Computed values

Within TPSS, ordered Ag2Si0.5Ge0.5S3 (#8) (pressurized to 4 GPa) is found to have a theoretical smallest direct gap of 1.441 eV.
Hg1 In1 P1 Te1 (#160) was studied in DFT-r2SCAN, where its formation energy equals -0.2 eV/atom.
C10H10O2S2 (C2/c) (+1.5% biaxial strain in the (010) plane, other dimensions held) was studied in rVV10, where its electron effective mass equals 2.65 m_e.
Hf3 Pd1 Sb2 Zr3 (#189) was studied in PET-OMat-S (machine-learned potential), where its bulk modulus equals 118 GPa.